## Ti4CuC3 (P63/mmc)
r2SCAN meta-GGA results
mean Bader charge (Ti): 1.66 e
mean Bader charge (Cu): -0.96 e
mean Bader charge (C): -1.89 e

## Ti₂SnS₄ (C2/m, no. 12)
r2SCAN meta-GGA results
colour CIELAB (L*): 67
colour CIELAB (a*): -1
colour CIELAB (b*): 14
colour CIELAB (C*): 14

## Li₅MnBr₈ (Cmmm, no. 65)
r²SCAN+U results
energy above hull: 25 meV/atom
density: 3.69 g/cm³

## Pt₂B (Fm-3m, no. 225)
r2SCAN meta-GGA results
unscreened plasma energy of free electrons: 8.10 eV
lowest plasmon: 15.59 eV
plasmonic quality −ε1/ε2 at 633 nm: 0.13
sunlight absorbed by an opaque piece: 32 %
daylight through a 10 nm film: 24 %
mean interband ε2 from 800 to 2500 nm: 13

## GaV2Cl6 (C2/m)
r²SCAN+U+rVV10 results
electron mass within layers: 3.4 m_e
electron density of states mass: 7.7 m_e
effective density of conduction states at 300 K: 5.4e+20 per cm³
distance to the next conduction band of its spin: 1.93 eV
hole mass: 4.2 m_e
hole mass within layers: 2.9 m_e

## ordered Ba₁.₅Sr₀.₅CaWO₆ (P1, no. 1)
r2SCAN meta-GGA results
calculated band gap: 3.41 eV

## Ba₂TaMoN₅ (Cmc2₁, no. 36)
r2SCAN meta-GGA results
hole mass (along c): 1.4 m_e
hole mass (along a): 1.8 m_e
hole mass (along b): 7.7 m_e

## In5Ga7 (P1)
r2SCAN meta-GGA results
remark: metallic, and in good metals electrons carry most of the heat
bulk over shear modulus: 3.18
longitudinal sound speed: 3.12 km/s
transverse sound speed: 1.47 km/s
mean sound speed: 1.65 km/s
Debye temperature: 175 K
minimum lattice thermal conductivity: 0.43 W/(m K)

## Ni₄Cu₅ (I4/mmm, no. 139)
r2SCAN meta-GGA results
unscreened plasma energy of free electrons: 5.89 eV
least unscreened plasma energy over polarisations: 5.84 eV
plasmonic quality −ε1/ε2 at 633 nm: 0.58
sunlight absorbed by an opaque piece: 31 %
daylight through a 10 nm film: 26 %
width of hyperbolic range: 0.00 eV

## Sr3AgAu2 (Cmmm)
r2SCAN meta-GGA results
formation energy: -0.59 eV/atom

## Sc3Pd4Al (I4/mmm)
r2SCAN meta-GGA results
wavelength (dip in reflectance): 450 nm
reflectance (dip in reflectance): 28 %

## PtCu₂Zn₃ (P-3m1, no. 164)
r2SCAN meta-GGA results
volume: 13.1 Å³/atom

## Cs₂GeSe₄ (C2/m, no. 12)
r²SCAN+rVV10 results
volume: 35.6 Å³/atom

## ZrAgAu (P2₁/m, no. 11)
r2SCAN meta-GGA results
states at the Fermi level per eV per atom of its element (Zr 4d): 0.59
states at the Fermi level per eV per atom of its element (Ag 4d): 0.025
states at the Fermi level per eV per atom of its element (Au 5d): 0.058

## Nb₃Mo₄ (R-3, no. 148)
r2SCAN meta-GGA results
reflectance (450 nm): 58 %
reflectance (550 nm): 56 %
reflectance (633 nm): 58 %
reflectance (650 nm): 59 %

## Zn₂PdF₈ (C2/m, no. 12)
r2SCAN meta-GGA results
bulk over shear modulus: 3.17
longitudinal sound speed: 4.80 km/s
transverse sound speed: 2.26 km/s
mean sound speed: 2.55 km/s
Debye temperature: 333 K
minimum lattice thermal conductivity: 1.0 W/(m K)